Al at the Σ5 (210)[001] symmetric tilt grain boundary in fcc Cu, solute coverage 1.17 atoms/nm²; DFT (PBEsol) (remark: the same calculation in r2SCAN missed its lab check); segregation energy at the most favorable segregation site, referenced to the lowest-energy bulk Cu site (negative means segregation is favorable) -0.20 eV